Relaxed structures from a DFT study of the etch step (*O)3SiF + Cl2(g) → (*O)2SiClF + *OCl (Cl2 breaking the Si-O back bond) on α-quartz SiO2(10-10) with 7.6 vicinal silanols per nm²

They can include metastable forms, forms that only their symmetry keeps from distorting, and reference structures, such as a clean host or a free molecule. Many lattices were held, and may come from another functional. Learned potentials proposed many of the starting structures, and made any amorphous part.

A slab (2 Cl, 1 F, 19 H, 69 O and 30 Si atoms), relaxed in r2SCAN+rVV10 with the first 50 atoms held:
121
Lattice="11.1211 0 0 0.9374 11.7659 0 0 0 25" pbc="T T F"
O 2.27 1.44 6
O 9.13 3.794 6
O 4.869 6.147 6
O 11.729 8.5 6
O 7.468 10.853 6
H 9.507 0.821 6.15
H 1.326 1.627 6.058
H 5.245 3.174 6.15
H 8.186 3.98 6.058
H 0.985 5.527 6.15
H 3.925 6.333 6.058
H 7.845 7.88 6.15
H 10.785 8.686 6.058
H 3.584 10.234 6.15
H 6.524 11.04 6.058
O 10.154 1.363 6.607
O 5.893 3.716 6.607
O 1.633 6.069 6.607
O 8.493 8.422 6.607
O 4.232 10.776 6.607
Si 2.844 0.477 7.166
Si 9.704 2.83 7.166
Si 5.443 5.183 7.166
Si 1.182 7.536 7.166
Si 8.042 9.889 7.166
O 4.239 1.069 7.729
O 11.099 3.422 7.729
O 6.838 5.776 7.729
O 2.577 8.129 7.729
O 9.437 10.482 7.729
O 1.736 0.404 8.335
O 8.596 2.757 8.335
O 4.335 5.111 8.335
O 11.195 7.464 8.335
O 6.935 9.817 8.335
O 6.589 1.14 8.897
O 2.328 3.493 8.897
O 9.188 5.846 8.897
O 4.928 8.199 8.897
O 11.788 10.553 8.897
Si 5.005 1.33 9.123
Si 0.744 3.684 9.123
Si 7.604 6.037 9.123
Si 3.343 8.39 9.123
Si 10.203 10.743 9.123
Si 8.002 1.723 9.425
Si 3.741 4.076 9.425
Si 10.601 6.429 9.425
Si 6.34 8.782 9.425
Si 2.079 11.135 9.425
O 9.006 0.483 9.651
O 4.746 2.835 9.651
O 0.485 5.19 9.65
O 7.343 7.542 9.655
O 3.085 9.897 9.654
O 4.445 0.284 10.226
O 11.33 2.636 10.231
O 7.067 4.987 10.22
O 2.796 7.347 10.223
O 9.621 9.689 10.197
O 0.938 0.15 10.822
O 7.808 2.503 10.822
O 3.556 4.867 10.816
O 10.39 7.214 10.815
O 6.107 9.557 10.821
Si 0.694 1.642 11.411
Si 7.52 3.987 11.399
Si 3.203 6.33 11.405
Si 10.022 8.68 11.386
Si 5.802 11.033 11.401
O 2.088 2.184 12.03
O 8.873 4.537 12.101
O 11.329 9.265 12.133
O 7.14 11.568 12.119
O 4.516 6.896 12.173
O 6.286 3.913 12.432
O 1.927 6.216 12.383
O 8.749 8.545 12.37
O 10.652 1.583 12.525
O 4.567 10.924 12.45
O 9.575 11.718 13.057
O 4.385 2.289 13.317
O 2.574 9.308 13.28
Si 7.086 0.213 13.395
O 11.184 4.644 13.424
O 6.866 6.995 13.428
Si 2.788 2.537 13.454
Si 9.596 4.889 13.507
Si 0.991 9.582 13.502
Si 5.277 7.218 13.56
Si 4.014 9.946 13.598
Si 10.019 0.605 13.651
Si 5.817 2.958 13.652
Si 1.529 5.293 13.659
Si 8.332 7.653 13.659
O 6.883 1.753 13.818
O 2.603 4.104 13.793
O 9.384 6.45 13.854
O 5.06 8.783 13.934
O 11.958 11.127 13.923
O 2.114 1.723 14.666
O 9.003 3.957 14.708
O 11.607 8.594 14.7
O 7.524 11.053 14.665
H 2.309 0.795 14.83
O 4.739 6.26 14.765
F 3.888 10.84 14.916
O 9.752 1.35 15.042
H 9.523 2.3 15.02
O 5.928 3.798 15.031
H 8.067 4.042 14.957
O 1.721 6.175 15.005
H 3.796 6.297 15.01
H 1.272 7.045 15.029
O 8.5 8.557 14.989
H 10.676 8.634 14.976
H 8.111 9.457 14.951
H 5.474 4.667 15.057
H 7.466 11.521 15.505
Cl 3.226 8.903 16.929
Cl 2.515 7.45 18.085

A slab (2 Cl, 1 F, 19 H, 69 O and 30 Si atoms), relaxed in r2SCAN+rVV10 with the first 50 atoms held:
121
Lattice="11.1211 0 0 0.9374 11.7659 0 0 0 25" pbc="T T F"
O 2.27 1.44 6
O 9.13 3.794 6
O 4.869 6.147 6
O 11.729 8.5 6
O 7.468 10.853 6
H 9.507 0.821 6.15
H 1.326 1.627 6.058
H 5.245 3.174 6.15
H 8.186 3.98 6.058
H 0.985 5.527 6.15
H 3.925 6.333 6.058
H 7.845 7.88 6.15
H 10.785 8.686 6.058
H 3.584 10.234 6.15
H 6.524 11.04 6.058
O 10.154 1.363 6.607
O 5.893 3.716 6.607
O 1.633 6.069 6.607
O 8.493 8.422 6.607
O 4.232 10.776 6.607
Si 2.844 0.477 7.166
Si 9.704 2.83 7.166
Si 5.443 5.183 7.166
Si 1.182 7.536 7.166
Si 8.042 9.889 7.166
O 4.239 1.069 7.729
O 11.099 3.422 7.729
O 6.838 5.776 7.729
O 2.577 8.129 7.729
O 9.437 10.482 7.729
O 1.736 0.404 8.335
O 8.596 2.757 8.335
O 4.335 5.111 8.335
O 11.195 7.464 8.335
O 6.935 9.817 8.335
O 6.589 1.14 8.897
O 2.328 3.493 8.897
O 9.188 5.846 8.897
O 4.928 8.199 8.897
O 11.788 10.553 8.897
Si 5.005 1.33 9.123
Si 0.744 3.684 9.123
Si 7.604 6.037 9.123
Si 3.343 8.39 9.123
Si 10.203 10.743 9.123
Si 8.002 1.723 9.425
Si 3.741 4.076 9.425
Si 10.601 6.429 9.425
Si 6.34 8.782 9.425
Si 2.079 11.135 9.425
O 9.004 0.483 9.646
O 0.491 5.195 9.637
O 7.351 7.547 9.647
O 3.085 9.899 9.646
O 4.733 2.828 9.662
O 11.316 2.665 10.249
O 6.998 4.985 10.186
O 2.752 7.346 10.196
O 4.545 0.276 10.267
O 9.721 9.705 10.273
O 0.935 0.204 10.786
O 7.778 2.508 10.809
O 3.514 4.873 10.811
O 10.411 7.205 10.821
O 6.135 9.55 10.827
Si 0.676 1.671 11.428
Si 7.412 3.977 11.372
Si 3.132 6.337 11.39
Si 6.15 11.062 11.36
Si 10.078 8.655 11.452
O 7.622 11.504 11.851
O 2.002 2.284 12.141
O 8.726 4.572 12.084
O 4.432 6.934 12.15
O 11.359 9.127 12.33
O 6.167 3.859 12.389
O 1.859 6.245 12.374
O 8.774 8.504 12.4
O 10.604 1.492 12.496
Cl 3.691 10.963 12.641
O 5.348 11.158 12.802
O 11.076 4.578 13.208
O 6.791 7.018 13.318
Si 7.166 0.122 13.362
O 4.277 2.434 13.528
Si 9.504 4.825 13.47
O 9.681 11.674 13.481
Si 2.676 2.65 13.583
Si 1.319 5.354 13.618
Si 5.203 7.041 13.559
Si 8.263 7.601 13.648
O 6.795 1.646 13.656
Si 5.808 2.913 13.661
Si 10.199 0.565 13.76
Si 0.79 9.454 13.825
O 2.477 4.245 13.89
O 9.269 6.365 13.909
O 0.995 11.059 13.931
O 2.255 8.816 14.086
O 4.829 8.428 14.317
H 3.92 5.368 14.449
O 4.788 5.8 14.533
H 6.455 10.922 14.502
O 7.424 10.914 14.49
O 9.021 3.802 14.64
O 2.098 1.759 14.785
H 8.082 3.809 14.925
H 7.939 9.394 14.935
O 6.222 3.666 15.042
O 1.162 6.177 14.979
O 8.326 8.489 15.003
O 11.02 8.771 14.985
O 10.322 1.451 15.106
H 1.164 1.765 15.05
H 9.867 2.321 15.079
H 5.789 4.538 15.141
H 0.65 6.999 15.067
H 10.044 8.808 15.081
Si 3.493 8.866 15.116
Cl 3.824 10.652 15.986
F 3.221 7.845 16.282

A slab (2 Cl, 1 F, 19 H, 69 O and 30 Si atoms), relaxed in r2SCAN+rVV10 with the first 50 atoms held:
121
Lattice="11.1211 0 0 0.9374 11.7659 0 0 0 25" pbc="T T F"
O 2.27 1.44 6
O 9.13 3.794 6
O 4.869 6.147 6
O 11.729 8.5 6
O 7.468 10.853 6
H 9.507 0.821 6.15
H 1.326 1.627 6.058
H 5.245 3.174 6.15
H 8.186 3.98 6.058
H 0.985 5.527 6.15
H 3.925 6.333 6.058
H 7.845 7.88 6.15
H 10.785 8.686 6.058
H 3.584 10.234 6.15
H 6.524 11.04 6.058
O 10.154 1.363 6.607
O 5.893 3.716 6.607
O 1.633 6.069 6.607
O 8.493 8.422 6.607
O 4.232 10.776 6.607
Si 2.844 0.477 7.166
Si 9.704 2.83 7.166
Si 5.443 5.183 7.166
Si 1.182 7.536 7.166
Si 8.042 9.889 7.166
O 4.239 1.069 7.729
O 11.099 3.422 7.729
O 6.838 5.776 7.729
O 2.577 8.129 7.729
O 9.437 10.482 7.729
O 1.736 0.404 8.335
O 8.596 2.757 8.335
O 4.335 5.111 8.335
O 11.195 7.464 8.335
O 6.935 9.817 8.335
O 6.589 1.14 8.897
O 2.328 3.493 8.897
O 9.188 5.846 8.897
O 4.928 8.199 8.897
O 11.788 10.553 8.897
Si 5.005 1.33 9.123
Si 0.744 3.684 9.123
Si 7.604 6.037 9.123
Si 3.343 8.39 9.123
Si 10.203 10.743 9.123
Si 8.002 1.723 9.425
Si 3.741 4.076 9.425
Si 10.601 6.429 9.425
Si 6.34 8.782 9.425
Si 2.079 11.135 9.425
O 0.486 5.191 9.647
O 7.348 7.541 9.646
O 3.087 9.898 9.643
O 9.001 0.482 9.652
O 4.736 2.829 9.668
O 4.442 0.271 10.218
O 11.313 2.638 10.225
O 6.971 4.973 10.159
O 2.75 7.345 10.2
O 9.7 9.712 10.263
O 1.01 0.19 10.815
O 7.765 2.508 10.814
O 3.54 4.893 10.814
O 10.394 7.213 10.819
O 6.246 9.555 10.812
Si 0.621 1.645 11.426
Si 7.367 3.978 11.359
Si 3.124 6.346 11.41
Si 10.054 8.665 11.44
Si 5.856 11.005 11.359
O 8.644 4.626 12.087
O 7.114 11.651 12.118
O 1.869 2.316 12.223
O 4.369 7.018 12.21
O 11.334 9.152 12.311
O 4.624 10.504 12.321
O 10.46 1.44 12.389
O 6.118 3.864 12.368
O 1.847 6.212 12.381
O 8.752 8.553 12.391
O 10.966 4.67 13.186
O 6.701 7.194 13.327
O 9.436 11.736 13.42
Si 6.916 0.222 13.511
Si 9.406 4.906 13.474
Cl 4.033 11.556 13.487
O 4.185 2.596 13.559
Si 2.578 2.703 13.639
Si 1.226 5.393 13.636
Si 5.126 7.224 13.613
Si 9.976 0.611 13.693
Si 5.718 3.046 13.709
Si 8.198 7.703 13.65
Si 11.829 9.524 13.81
O 6.669 1.757 13.871
O 9.149 6.436 13.929
O 2.262 4.228 14.037
O 11.887 11.123 13.966
O 2.214 8.991 14.074
O 4.741 8.592 14.415
O 4.72 5.999 14.624
O 8.916 3.899 14.656
O 7.253 11.015 14.688
O 2.1 1.702 14.834
H 6.302 11.083 14.853
O 10.116 1.537 15.005
H 9.683 2.421 14.982
O 6.13 3.89 15.033
H 7.981 3.945 14.951
O 1.032 6.281 14.951
H 11.616 7.092 15
O 8.285 8.6 15
O 10.967 8.775 14.958
H 7.848 9.483 14.981
H 1.157 1.647 15.062
H 5.668 4.756 15.087
H 9.995 8.853 15.083
H 3.994 6.158 15.244
Si 3.356 8.899 15.192
F 3.093 7.645 16.136
Cl 3.478 10.435 16.486

A slab (2 Cl, 1 F, 19 H, 69 O and 30 Si atoms), relaxed in r2SCAN+rVV10 with the first 50 atoms held:
121
Lattice="11.1211 0 0 0.9374 11.7659 0 0 0 25" pbc="T T F"
O 2.27 1.44 6
O 9.13 3.794 6
O 4.869 6.147 6
O 11.729 8.5 6
O 7.468 10.853 6
H 9.507 0.821 6.15
H 1.326 1.627 6.058
H 5.245 3.174 6.15
H 8.186 3.98 6.058
H 0.985 5.527 6.15
H 3.925 6.333 6.058
H 7.845 7.88 6.15
H 10.785 8.686 6.058
H 3.584 10.234 6.15
H 6.524 11.04 6.058
O 10.154 1.363 6.607
O 5.893 3.716 6.607
O 1.633 6.069 6.607
O 8.493 8.422 6.607
O 4.232 10.776 6.607
Si 2.844 0.477 7.166
Si 9.704 2.83 7.166
Si 5.443 5.183 7.166
Si 1.182 7.536 7.166
Si 8.042 9.889 7.166
O 4.239 1.069 7.729
O 11.099 3.422 7.729
O 6.838 5.776 7.729
O 2.577 8.129 7.729
O 9.437 10.482 7.729
O 1.736 0.404 8.335
O 8.596 2.757 8.335
O 4.335 5.111 8.335
O 11.195 7.464 8.335
O 6.935 9.817 8.335
O 6.589 1.14 8.897
O 2.328 3.493 8.897
O 9.188 5.846 8.897
O 4.928 8.199 8.897
O 11.788 10.553 8.897
Si 5.005 1.33 9.123
Si 0.744 3.684 9.123
Si 7.604 6.037 9.123
Si 3.343 8.39 9.123
Si 10.203 10.743 9.123
Si 8.002 1.723 9.425
Si 3.741 4.076 9.425
Si 10.601 6.429 9.425
Si 6.34 8.782 9.425
Si 2.079 11.135 9.425
O 0.486 5.191 9.646
O 7.348 7.541 9.645
O 3.086 9.897 9.646
O 9.003 0.483 9.65
O 4.736 2.83 9.669
O 4.446 0.273 10.223
O 11.32 2.64 10.23
O 6.973 4.974 10.165
O 2.736 7.34 10.182
O 9.703 9.714 10.267
O 1.028 0.199 10.815
O 7.761 2.503 10.814
O 3.527 4.891 10.815
O 10.394 7.212 10.818
O 6.236 9.552 10.813
Si 0.642 1.653 11.432
Si 7.385 3.978 11.36
Si 3.111 6.351 11.393
Si 10.051 8.662 11.444
Si 5.864 11.006 11.362
O 8.687 4.611 12.055
O 7.139 11.64 12.105
O 1.89 2.344 12.223
O 4.36 7.018 12.185
O 11.329 9.142 12.321
O 4.641 10.517 12.342
O 10.49 1.44 12.402
O 6.164 3.871 12.404
O 1.826 6.24 12.362
O 8.739 8.537 12.384
O 10.995 4.62 13.177
O 6.708 7.138 13.343
O 9.461 11.725 13.408
Si 6.939 0.199 13.502
Si 9.431 4.88 13.454
Cl 4.06 11.581 13.501
O 4.213 2.63 13.584
Si 2.605 2.739 13.634
Si 1.217 5.411 13.614
Si 5.124 7.146 13.596
Si 8.204 7.67 13.643
Si 10 0.596 13.695
Si 5.76 3.038 13.734
Si 11.854 9.508 13.813
O 6.682 1.729 13.871
O 9.18 6.414 13.898
O 2.34 4.302 13.996
O 11.913 11.109 13.962
O 2.237 8.969 14.068
O 4.745 8.49 14.436
H 3.831 5.491 14.529
O 4.724 5.872 14.535
O 8.935 3.875 14.631
O 7.282 10.982 14.673
O 2.096 1.782 14.844
H 8.005 3.926 14.948
O 0.991 6.272 14.933
H 6.338 11.064 14.867
O 10.134 1.517 15.013
H 9.7 2.399 14.986
H 11.608 7.105 15.001
O 8.302 8.559 14.997
O 10.989 8.767 14.966
H 7.866 9.442 14.981
H 1.149 1.705 15.05
O 6.192 3.84 15.082
H 10.016 8.833 15.081
H 5.742 4.708 15.159
Si 3.36 8.813 15.21
F 3.023 7.603 16.16
Cl 3.538 10.381 16.469

A slab (2 Cl, 1 F, 19 H, 69 O and 30 Si atoms), relaxed in r2SCAN+rVV10 with the first 50 atoms held:
121
Lattice="11.1211 0 0 0.9374 11.7659 0 0 0 25" pbc="T T F"
O 2.27 1.44 6
O 9.13 3.794 6
O 4.869 6.147 6
O 11.729 8.5 6
O 7.468 10.853 6
H 1.326 1.627 6.058
H 8.186 3.98 6.058
H 3.925 6.333 6.058
H 10.785 8.686 6.058
H 6.524 11.04 6.058
H 9.506 0.821 6.15
H 5.246 3.174 6.15
H 0.985 5.527 6.15
H 7.845 7.88 6.15
H 3.584 10.234 6.15
O 10.154 1.363 6.607
O 5.894 3.716 6.607
O 1.632 6.069 6.607
O 8.493 8.422 6.607
O 4.232 10.776 6.607
Si 2.844 0.477 7.166
Si 9.704 2.83 7.166
Si 5.443 5.183 7.166
Si 1.182 7.536 7.166
Si 8.042 9.89 7.166
O 4.239 1.069 7.729
O 11.099 3.422 7.729
O 6.838 5.776 7.729
O 2.577 8.129 7.729
O 9.437 10.482 7.729
O 1.736 0.404 8.334
O 8.596 2.757 8.334
O 4.335 5.11 8.334
O 11.196 7.464 8.334
O 6.935 9.817 8.334
O 6.589 1.14 8.897
O 2.328 3.493 8.897
O 9.188 5.846 8.897
O 4.928 8.199 8.897
O 11.788 10.552 8.897
Si 5.005 1.33 9.123
Si 0.744 3.684 9.123
Si 7.604 6.037 9.123
Si 3.343 8.39 9.123
Si 10.203 10.743 9.123
Si 8.002 1.723 9.425
Si 3.741 4.076 9.425
Si 10.601 6.429 9.425
Si 6.34 8.782 9.425
Si 2.079 11.135 9.425
O 0.486 5.192 9.647
O 7.349 7.541 9.646
O 3.087 9.898 9.644
O 9.001 0.482 9.652
O 4.735 2.828 9.669
O 4.441 0.269 10.217
O 11.308 2.637 10.222
O 6.967 4.972 10.156
O 2.748 7.345 10.199
O 9.708 9.715 10.271
O 1.01 0.192 10.814
O 7.763 2.508 10.813
O 3.542 4.896 10.813
O 10.394 7.213 10.819
O 6.248 9.553 10.812
Si 0.62 1.646 11.424
Si 7.363 3.979 11.356
Si 3.116 6.346 11.41
Si 10.055 8.663 11.447
Si 5.854 11.003 11.357
O 8.638 4.63 12.085
O 7.112 11.649 12.117
O 1.866 2.33 12.214
O 4.348 7.026 12.221
O 11.332 9.138 12.332
O 4.625 10.499 12.319
O 10.465 1.436 12.392
O 6.114 3.87 12.365
O 1.833 6.204 12.371
O 8.745 8.55 12.389
O 10.951 4.673 13.188
O 6.679 7.208 13.329
O 9.432 11.737 13.411
Si 6.913 0.226 13.507
Si 9.392 4.909 13.475
Cl 4.018 11.575 13.458
O 4.18 2.609 13.555
Si 2.572 2.707 13.634
Si 1.215 5.392 13.631
Si 5.105 7.225 13.625
Si 8.181 7.707 13.65
Si 9.971 0.61 13.694
Si 5.715 3.051 13.705
Si 11.816 9.519 13.833
O 6.665 1.761 13.863
O 9.127 6.436 13.934
O 2.247 4.227 14.042
O 11.876 11.12 13.978
O 2.199 8.99 14.127
O 4.721 8.58 14.447
O 4.705 5.987 14.621
O 8.904 3.899 14.656
O 7.251 11.027 14.692
O 2.1 1.693 14.819
O 1.022 6.29 14.939
H 6.308 11.122 14.881
O 10.101 1.538 15.006
H 9.67 2.422 14.978
O 6.13 3.891 15.031
H 7.968 3.944 14.951
H 11.594 7.094 14.992
O 8.268 8.606 14.998
O 10.943 8.775 14.975
H 7.832 9.49 14.979
H 1.161 1.638 15.06
H 5.671 4.758 15.083
H 9.97 8.852 15.089
Si 3.366 8.989 15.224
H 4.019 6.151 15.287
F 3.549 10.353 15.986
Cl 3.039 7.679 16.749
